r²SCAN gives 3C-silicon carbide an energy relative to the P63mc structure of -0.63 meV/atom.